{"formula": "LiBr", "sg": "F-43m", "case": "Se substituting for Br, 1 in 27", "xc": "GGA-PBEsol", "M_tot per cell [μ_B]": 1, "maximum spin magnetic moment on a single atom [μ_B]": 0.537}